We ran optB88-vdW//rev-vdW-DF2 on the splitting of SiH$_3$N(CH$_3$)$_2$* into N(CH$_3$)$_2$* and SiH$_3$* on the silicon-terminated (10-12) face of TaSi$_2$ already carrying 6.5 adsorbed iodine atoms per square nanometer (1.53 nm² cell) (remark: the same calculation in rev-vdW-DF2 missed its lab check on clean surfaces' barriers; the surface itself rearranges; an adsorbed state may be short-lived; it may split as it lands; the layer rearranges into a higher form than its reference, and a lower one may exist; the search may have missed a lower arrangement of the layer) and found that its barrier height from the adsorbed reactant to the transition state is 3.20 eV. We ran DFT-HSE06 on a Ge atom (bonded to 1 O at 1.86 Å, 1 F at 2.02 Å and 3 Ge at 2.49 to 2.69 Å; bonded to the added F; 0.2 Å into the Ge from the interface) at a Ge dangling bond (backed by three Ge) with added F (charge 0; 0.1 Å into the amorphous Al2O3 from the interface) in a stack of Al$_2$O$_3$/Ge(001) stack (remark: one small model of the interface; includes a wider rearrangement of the stack) and found that its Ge IAO charge (ground state) is 0.74 e. We ran DFT-r2SCAN on an O atom (bonded to 1 Ga and 2 Zn; 3.88 Å from the defect) at an O vacancy holding one H (charge -1; as H on metal; the missing O was bonded to 1 Ga and 3 Zn; nearest metals Zn at 1.3 Å, Ga at 1.7 Å, Zn at 2.0 Å, Zn at 2.1 Å and Zn at 3.2 Å) in amorphous Ga-Zn oxide (Ga:Zn = 1:2) (remark: not checked against measurements; a learned potential made the glass; it may ionize in a larger cell; metals trap two of the electrons, and in HSE06 such forms are almost never as stable as charge +1; without the cell's charged background, about 0.2 eV higher per unit of positive charge; with the core hole its sign may differ) and found that its initial-state O 1s core-level binding energy shift relative to the O average in the defect-free film is -0.17 eV and its O 1s binding energy shift in the initial-state approximation, relative to the same atom without the defect is 0.01 eV. We ran r2SCAN+rVV10 on the reaction O-GaEt2* + O → O-GaEt(CH2CH2)* + OH (hydrogen abstraction by a radical; following O-H* + GaEt3 → O-GaEt2* + C2H6; the grafted Ga is bonded to one O and one OH of the surface) on α-cristobalite SiO$_2$(101) with a single-silanol density of 4.9 nm⁻² (1.63 nm² cell) and found that its reaction zero-point energy change ΔZPE (infinitely separated reactants to infinitely separated products) is -0.16 eV. We ran rev-vdW-DF2 on the band of the antisymmetric C-H stretch of CH3 bonded to Si (the higher in wavenumber of 2 such; 3 modes per cell) at the reacting site after the step O-H* + O-SiMe2(NMe2)* → (O)2SiMe2* + HNMe2 (earlier: SiMe2(NMe2)2 binds at O-H and loses NMe2 as HNMe2) on amorphous InGaZnO4 with 6.9 OH per nm² (1.2 nm² cell) (remark: not checked against measurements; one small patch, and a learned potential made the glass; the product may have lower forms) and found that its infrared band strength per cell for out-of-plane polarisation is 1.3 km/mol. We ran ωB97M-V//ωB97X-D3(BJ) on the protolytic elimination of CH$_4$ from In(CH$_3$O)$_2$(CH$_3$) + CH$_3$OH to form In(CH$_3$O)$_3$ in the gas phase (remark: this method missed its lab check on activation energies) and found that its enthalpy barrier at 298 K with respect to the free reactants on the singlet potential energy surface is 73.6 kJ mol⁻¹. When polar orthorhombic (Pca21) ZrO$_2$ with Er on 6.25% of the cation sites and compensating vacancies on 1.56% of the O sites ((111) film at +2% biaxial strain, one quasi-random Zr30Er2O63 cell, uniform polarization reversal with oxygen crossing the cation planes, through Pbcm) is calculated with DFT-PBEsol (remark: the same calculation in r2SCAN+rVV10 missed its lab check; real films switch at far lower fields), the E$_c$ (intrinsic, max. path slope, forward) is 17.0 MV/cm and the ideal coercive field from the steepest point of the switching energy profile, backward is 15.8 MV/cm. When a Si dangling bond (backed by two N and one O) (charge +1; 3.6 Å into the amorphous Si2N2O from the interface; nearest its centre are Si at 0.0 Å, N at 1.6 Å and O at 1.7 Å) in a stack of Si2N2O on Si(001) is calculated with PBEsol on HSE06 geometries (remark: atoms' shifts narrowly missed their lab check; one small model of the interface), the defect-induced Si 2p core-level binding-energy shift without final-state effects, for an individual atom 2.5 Å from the defect centre is 1.23 eV, the defect-induced Si 2p core-level binding-energy shift without final-state effects, for an individual atom 2.9 Å from the defect centre is 0.62 eV, the defect-induced Si 2p core-level binding-energy shift without final-state effects, for an individual atom 3.0 Å from the defect centre is 0.47 eV, the defect-induced initial-state N 1s binding-energy shift for one atom 3.1 Å from the defect center (lower-valued of 2 site types at that distance) is 0.47 eV, the defect-induced initial-state N 1s binding-energy shift for one atom 3.1 Å from the defect center (higher-valued of 2 site types at that distance) is 0.93 eV and the defect-induced O 1s core-level binding-energy shift without final-state effects, for an individual atom 3.1 Å from the defect centre is 0.54 eV. We ran r2SCAN on HSE06 geometries on the (Li$_\text{Al}$ + Li$_\text{Al}$) complex in 2H-aluminum nitride (charge -1, spin 1/2, about C1 symmetry, nucleus: Al with 4 N at 1.85 to 1.95 Å, 1.95 Å from the atom with the most spin) (remark: the ground state is unsure) and found that its quadrupole coupling constant C$_Q$(²⁷Al) is 11.0 MHz and its atomic spin population (Voronoi partitioning) is 0.002 electrons. We ran DFT-r2SCAN on the V_Ni–F complex in Al$_3$Ni$_2$ in P-3m1, #164 (F next to 2 Al) (remark: rough, from a coarse k-mesh) and found that its relaxation volume ΔV$_{rel}$ is 4.3 Å3. When a suspended (100)-oriented film, 0.49 nm in thickness, of platinum dialuminide (PtAl$_2$) in Fm-3m, #225 (3 atomic layers, both faces Al-terminated, 300 K, current along [011]) is calculated with PBEsol on rescaled r2SCAN geometries (remark: not checked against measurements), the width-normalized ballistic conductance at ΔE$_F$ = -0.2 eV is 4.75 G₀/nm, the width-normalized ballistic conductance at ΔE$_F$ = -0.1 eV is 4.74 G₀/nm, the width-normalized ballistic conductance at ΔE$_F$ = +0.1 eV is 4.59 G₀/nm and the width-normalized ballistic conductance at ΔE$_F$ = +0.2 eV is 4.70 G₀/nm. We ran CCSD(T)//ωB97X-D3(BJ) on the gas-phase dissociative ionization e⁻ + TiCl(NMe2) → TiCl + NMe2⁺ (rearranged) + 2 e⁻ (remark: not checked against measurements) and found that its thermodynamic threshold (T = 0 K) is 9.56 eV. When the gas-phase silylation GeH4 + SiHCl3 → GeH3SiCl3 + H2 is calculated with transition-state theory with Eckart tunneling on CCSD(T)//ωB97X-D3(BJ) (remark: not checked against measurements; its basis overbinds saddles with such heavy atoms, so the barrier is probably too low), the log10 k$_{HPL}$ at 100 °C (k in cm³/molecule/s) is -52.8, the log10 k$_{HPL}$ at 200 °C (k in cm³/molecule/s) is -44.6, the log10 k$_{HPL}$ at 300 °C (k in cm³/molecule/s) is -39.1 and the log10 k$_{HPL}$ at 400 °C (k in cm³/molecule/s) is -35.2. We ran DFT-r2SCAN on an O atom (neighbours In at 2.12 Å (which has 4 O), In at 2.16 Å (5 O), In at 2.32 Å (5 O), In at 2.40 Å (6 O); 2.87 Å from the defect) at an O vacancy with one H 4.3 Å away (charge 0; as H on metal; the missing O was bonded to 2 In and 2 Zn; the metals nearest to the vacant site are Zn at 1.9 Å, In at 2.1 Å, Zn at 2.2 Å, Zn at 2.6 Å and Zn at 3.2 Å) in amorphous In-Ga-Zn oxide (In:Ga:Zn = 1:1:2) (remark: not checked against measurements; a learned potential made the glass; it may ionize in a larger cell; this form is never the stable one in HSE06) and found that its A$_{iso}$(¹⁷O) is -47.6 MHz, its smallest-magnitude ¹⁷O A-tensor principal component is -39.9 MHz, its ¹⁷O hyperfine principal value (intermediate in magnitude) is -40.0 MHz and its largest-magnitude principal value of the ¹⁷O hyperfine tensor is -62.9 MHz. When the (Al$_\text{Si}$ + B$_\text{C}$) complex in β-silicon carbide (3C polytype, charge -1, spin 1/2, about C3v symmetry, nucleus: B with 3 Si at 1.91 Å and 1 Al at 2.13 Å, part of the defect and with the most spin) is calculated with DFT-HSE06 (remark: in a test radical the isotropic part was over 25% off the all-electron value), the A(¹¹B) principal value (smallest in magnitude) is -11.3 MHz, the principal ¹¹B hyperfine coupling constant with the second-largest absolute value is -11.3 MHz, the largest-magnitude principal value of the ¹¹B hyperfine tensor is 82.8 MHz and the core-polarization correction to the ¹¹B Fermi-contact hyperfine coupling is -40.9 MHz. When the product complex of the gas-phase ligand exchange Co(tmeda)Cl2 + Al(CH3)3 → Co(tmeda)(CH3)Cl + Al(CH3)2Cl (quartet; tmeda: tetramethylethylenediamine) is calculated with ωB97X-D3(BJ), the entropy relative to the separated reactants at 298 K and 1 bar is -179.4 J/(mol K), the additional inter-reactant Cl–Al bond distance is 2.31 Å, the Cl-Al MBO (additional reactant–reactant bond) is 0.58, the Hirshfeld charge of the first reactant fragment is 0.31 e and the total spin population on the atoms of the first reactant is 2.86. We ran DFT-HSE06 on the (La$_\text{Zr}$ + Ta$_\text{Hf}$) complex in HZO (HfZrO$_4$) in Pc, #7 (polar orthorhombic phase, Hf and Zr in alternate (001) planes, charge -1, spin 1/2, about C1 symmetry, nucleus: Zr with 7 O at 2.04 to 2.26 Å, 3.45 Å from the atom with the most spin) and found that its atomic spin population (Voronoi partitioning) is 0.009 electrons, its net s-electron spin within the atom's projector augmented-wave sphere is 0.002 electrons and its d-orbital spin population in the atom's PAW sphere is 0.007 electrons. We ran LAK with a full core hole on r2SCAN geometries on an O atom (neighbours Zn at 1.86 Å (which has 4 O), Zn at 1.89 Å (4 O), Zn at 1.89 Å (4 O)) in amorphous In-Ga-Zn oxide (In:Ga:Zn = 1:3:6) (defect-free, quenched sample 7, 1 eV broadening, energy scale calibrated to ZnO's measured peak) (remark: not checked against measurements; a learned potential made the glass) and found that its maximum cross-section σ$_{max}$ of the 1st of 4 O K-edge absorption peaks is 0.75 Mb, its O K-edge absorption cross section at the 2nd of 4 peaks is 0.94 Mb, its maximum cross-section of the 3rd of 4 peaks in the O K-edge absorption spectrum is 0.48 Mb and its maximum cross-section of the 4th of 4 peaks in the O K-edge absorption spectrum is 0.44 Mb. We ran r2SCAN molecular dynamics on the recoil ejection of O from the surface of hydroxylated monoclinic HfO$_2$(-111) with 2.3 singly coordinated and 2.3 bridging OH groups per nm² (kick along the outward normal to the O atom, which has 3 O-Hf bonds to the surface and lies 1.75 Å below the highest atom, 1.31 nm² cell at 0 K, one trajectory after a recoil of 10.97 eV) and found that its out-of-plane kinetic energy of the oxygen atom at 4.77 fs is 9.73 eV, its out-of-plane kinetic energy of the oxygen atom at 10.07 fs is 7.00 eV, its out-of-plane kinetic energy of the oxygen atom at 15.37 fs is 4.65 eV, its out-of-plane kinetic energy of the oxygen atom at 23.38 fs is 2.86 eV, its out-of-plane kinetic energy of the oxygen atom at 32.38 fs is 2.18 eV and its out-of-plane kinetic energy of the oxygen atom at 42.88 fs is 1.68 eV. We ran LAK on r2SCAN geometries on an O atom (bonded to 4 Zn; 3.18 Å from the defect) at an O vacancy holding one H (charge +1; as H on metal; the missing O was bonded to 1 Ga and 2 Zn; nearest metals Ga at 1.8 Å, Zn at 2.1 Å, Zn at 2.8 Å, Zn at 3.2 Å and Zn at 3.3 Å) in amorphous mixed oxide of indium, gallium and zinc in the atomic proportions 1:1:4 (remark: such values missed their lab check; a learned potential made the glass) and found that its C_Q(¹⁷O) is 1.73 MHz. When a Ga atom (bonded to 4 O; to 5 O without the defect; 2.36 Å from the defect) at an O vacancy (charge 0; the missing O was bonded to 2 In and 2 Ga; nearest metals In at 1.9 Å, Ga at 1.9 Å, Ga at 2.4 Å, In at 2.4 Å and In at 3.6 Å) in amorphous mixed oxide of indium, gallium and zinc in the atomic proportions 2:3:1 is calculated with HSE06 on r2SCAN geometries (remark: such values missed their lab check; a learned potential made the glass), the nuclear quadrupole coupling constant C_Q of ⁷¹Ga is 14.2 MHz. When the reaction Co(Me-amd)2* → Co(Me-amd)* + Me-amd* on Si-terminated CoSi2(111) precovered with 6.1 Co per nm² (1.49 nm² cell, Me-amd: N,N'-dimethylacetamidinate) is calculated with harmonic transition-state theory on optB88-vdW//rev-vdW-DF2 (remark: the same calculation in rev-vdW-DF2 missed its lab check on clean surfaces' barriers; the barrier may be too high, as the path starts above the reactants' lowest state; DFT didn't follow the whole path; may be too fast, as any rise to the separated fragments isn't counted), the log10 of the forward rate constant in s⁻¹ at 200 °C is 5.1, the log10 of the forward rate constant in s⁻¹ at 300 °C is 6.7, the log10 of the forward rate constant in s⁻¹ at 400 °C is 7.7 and the reactive sticking coefficient at 300 °C (log10) is 0.0. We ran DFT-r2SCAN on Si-site Au at a perfect (undissociated) screw dislocation in silicon (Si) in Fd-3m, #227 (Burgers vector 1/2⟨110⟩, line along ⟨110⟩, core structure: glide set, reconstructed with a double period, one defect per 15.4 Å of line) and found that its d$_{NN}$(Au), bulk, q = 0 is 2.42 Å, its Löwdin charge of Au in the bulk, charge state 0 is 0.69 e, its m$_{Hirshfeld}$(Au) in the bulk, q = 0 is 0.56 μ_B and its defect-induced volume change upon relaxation in the bulk, charge 0 is 3.2 Å3. We ran optB86b-vdW on r2SCAN geometries on Sc on Al's site in Mo3Al in Pm-3n (remark: not checked against measurements) and found that its solution energy of Sc relative to bulk Sc and bulk Al is 1.60 eV.